DFT results

1. orthorhombic Ba₅In₄S₇Te₄ in Imm2, electrons: r²SCAN with spin–orbit coupling Seebeck coefficient at 300 K (doping 1e+18 per cm³) -329 μV/K, Seebeck coefficient at 300 K (doping 1e+19 per cm³) -150 μV/K, Seebeck coefficient at 300 K (doping 1e+20 per cm³) -55 μV/K